First-principles data

Task: estimate the transition-state theory on RPBE//r2SCAN+rVV10 result for the reaction H* + H* → H2(g) (recombinative desorption) at the two atoms of one dimer (Si-H and Ge-H) on H-covered Si0.75Ge0.25(001)-2×1, strained to the lattice of Si (−1.0%) (2.36 nm² cell) (remark: r2SCAN+rVV10 missed its lab check on barriers; a higher saddle may lie on the way; one random arrangement of the alloy; other bonds change too; the surface rearranged as it relaxed).
Answer: log10 of the rate constant of crossing the barrier in s⁻¹ (400 °C) -1.6, log10 of the rate constant of crossing the barrier in s⁻¹ (600 °C) 1.9, log10 of the rate constant of crossing the barrier in s⁻¹ (800 °C) 4.1 and log10 of the rate constant of crossing the barrier in s⁻¹ (1000 °C) 5.6

Task: estimate the r²SCAN result for Se substituting for Re at the I2 intrinsic stacking fault on (0001) in rhenium [P63/mmc, #194].
Answer: Bader charge of Se (on the site nearest the fault plane) -0.52 e, distance from Se to its nearest atom (on the site nearest the fault plane) 2.748 Å, Bader charge of Se (far from the fault) -0.55 e, distance from Se to its nearest atom (far from the fault) 2.784 Å and relaxation volume (far from the fault) 1.7 Å³

Q: What does TASK give for the SiO2/Si(111) heterostructure (interface 2) (remark: one small model of the interface; the same calculation in HSE06 missed its lab check)?
A: The valence band offset (VBM of Si less that of amorphous SiO2) is 3.40 eV and the conduction band offset (CBM of amorphous SiO2 less that of Si) is 4.09 eV.

Task: estimate the PBEsol result for randomly placed N vacancies in TaN [Fm-3m] (2.9 per 100 lattice sites, or 6% of the N sites) (remark: the perfect host distorts too).
Answer: density 15.5 g/cm³ and volume change from the perfect crystal with as many sites (uncertain by 0.5 points or more) -0.7 %

Task: estimate the PBE0-D3(BJ)//ωB97X-D3(BJ) result for the gas-phase dissociative ionization e⁻ + MoPhF5 → MoF5 + Ph⁺ + 2 e⁻ (remark: not checked against measurements).
Answer: thermochemical threshold energy at 0 K 9.65 eV

Q: What does transition-state theory on r2SCAN+rVV10 give for the etch step (*Si)(*SiH)2SiF + HCl(g) → (*SiH)2SiClF + *SiH (HCl breaking the Si-Si back bond) on Si(110):H (1 H per top Si) (1.25 nm² cell) (remark: this method missed its lab check on barriers)?
A: The log10 of the rate of crossing the barrier in s⁻¹ (from the gas at 1 Torr, per free site, 25 °C) is -27.5, the log10 of the rate of crossing the barrier in s⁻¹ (from the gas at 1 Torr, per free site, 250 °C) is -14.5, the log10 of the rate of crossing the barrier in s⁻¹ (from the gas at 1 Torr, per free site, 600 °C) is -7.4, the log10 of the rate constant of crossing the barrier in s⁻¹ (from the adsorbed state, 25 °C) is -21.8 and the log10 of the rate constant of crossing the barrier in s⁻¹ (from the adsorbed state, 250 °C) is -7.4.

Task: estimate the HSE06 result for In on Hf's site next to a vacancy of O in monoclinic HfO2 [P21/c] (charge -2, spin 1/2, on the O site with 3 Hf at a mean 2.08 Å, about C1 symmetry, nucleus: Hf with 7 O at 2.04 to 2.26 Å, 3.57 Å from the atom with the most spin) (remark: hardly checked against measurements for such a metal; the orbital term is left out, and may be large; the isotropic part lacks core polarization).
Answer: isotropic ¹⁷⁷Hf hyperfine coupling a 10.2 MHz and axial ¹⁷⁷Hf hyperfine coupling b (A∥ = a + 2b) -0.34 MHz

Task: estimate the B2GP-PLYP-D3(BJ)//ωB97X-D3(BJ) result for dissociative ionization of gas-phase ZnBr2 by electron impact to give ZnBr⁺ + Br + 2e⁻ (remark: not checked against measurements).
Answer: thermochemical threshold energy at 0 K 12.44 eV

Q: What does LDA give for a rutile-based superlattice of TiO2 and GeO2 layered parallel to the (001) plane (1 and 1 cation planes in turn, stress-free, space group Cmmm, the ideal rutile cell's axes a ≤ b, single domain at 0 K and fixed strain) (remark: the same calculation in r2SCAN+rVV10 missed its lab check; undoped rutile TiO2 comes out much too soft)?
A: The mean static permittivity is 56.5, the static permittivity normal to the layers is 113, the static permittivity along a is 28.4, the static permittivity along b is 28.4 and the static permittivity along c is 113.

Q: What does DD-PBE0 give for one N atom replacing one O atom in amorphous In-Ga-Zn oxide (In:Ga:Zn atomic ratio 2:1:1) (at an O site originally bonded to Zn at 1.97 Å, In at 2.16 Å, In at 2.18 Å, In at 2.26 Å) (remark: a learned potential made the glass; not checked against measurements, and a related check on crystals missed; a single hole may be bound too weakly; one site in one model)?
A: The transition level below conduction band (+1/0) is 1.35 eV, the transition level below conduction band (0/-1) is 1.28 eV, the transition level above valence band (+1/0) is 1.90 eV and the transition level above valence band (0/-1) is 1.97 eV.

Q: What does PBEsol ΔSCF on r2SCAN+rVV10 geometries give for an N atom (bonded to 2 C and Ta, and to Rh of the surface; one of 3 alike) of intact adsorbed Ta(NMe2)5 on uncovered (111) face of rhodium (coverage 1.01 per nm²) (remark: its lab check passed, but had no case like this; at best metastable, as a reacted form is lower)?
A: The core-level N 1s binding energy (from the Fermi level, calibrated to one measured line) is 398.54 eV.

Q: What does LDA on r2SCAN+rVV10 geometries give for a free-standing (100) film of 5 cation layers cut from polar orthorhombic (Pca21) Hf0.5Zr0.5O2 (polar axis c, Hf and Zr in alternate planes, bare) (remark: not checked against measurements)?
A: The surface energy (mean of both faces) is 1.8 J/m2, the energy relative to the bulk monoclinic (P21/c) phase is 620.0 meV per cation, the energy of the crystal that it was cut from relative to the bulk monoclinic (P21/c) phase is 43.3 meV per cation and the vacuum level at the polarization's positive face minus that at its negative face is -0.11 eV.

Task: estimate the r²SCAN result for Co in an interstitial position (Co_i) in molybdenum hemicarbide [Pbcn, #60] (remark: not checked against measurements).
Answer: solution energy (against bulk Co) 3.54 eV

Task: estimate the HSE06 result for defect-free O site near the all-amorphous interface of Al2O3 on InGaZnO4 (1.4 Å into the amorphous Al2O3 from interface 2, total charge +1, reaction: among the atoms of O-H, a step that breaks In-O, In-O, In-O, Zn-O, O-Al, O-H, Al-O and Al-O and forms In-O, In-O, In-O, O-Al, O-Al and O-H) (remark: one path at one site in one model; a more direct path may be much lower; may include a change elsewhere in the stack; not checked against measurements).
Answer: forward barrier 1.93 eV

Q: What does ωB97X-D3(BJ) give for gaseous As(OMe)3⁺ (doublet, cation of: trimethoxyarsine)?
A: The zero-point energy is 3.463 eV.

Task: estimate the BEEF-vdW on rev-vdW-DF2 geometries result for an ordered monolayer of the silanetriol C6H8O3Si (O-H* + R-Si(OH)3 → O-Si(OH)2R* + H2O, R = phenyl) on α-quartz SiO2(0001) with 9.7 geminal silanols per nm² (3.25 molecules per nm², 2 per cell) (remark: not checked against measurements; the silanes aren't cross-linked).
Answer: reaction energy per molecule (from the uncoated surface and the gas, negative if favourable) -0.36 eV